Computed values

* 2L Al₂Te₃ (α-In₂Se₃ type, fourfold sides outward, AbBcA BaCcB), stacking notation starts at the bottom, capitals mark anions: rev-vdW-DF2 with spin-orbit coupling (remark: not checked against measurements) mean electrostatic potential at the upper layer's atoms minus the lower's 54.8 mV
* bilayer MoGe₂N₄ in the parallel AbBcBbA BcCaCcB configuration, stacking notation starts at the bottom, capitals mark anions: HSE06 on r2SCAN+rVV10 geometries (remark: not checked against measurements) mean electrostatic potential at the upper layer's atoms minus the lower's 118.6 mV